Simulation summary

Compound & Space group & Case & Functional & εzz (z normal to the (110) plane) [%] \\
\hline
Mn₂Al & I4/mmm & (110) in-plane biaxial strain of -1% & r2SCAN & 0.617 \\
Pb₂Cd₂SnS₅ & I4mm & (110) in-plane biaxial strain of -0.5% & HSE06 & 0.140 \\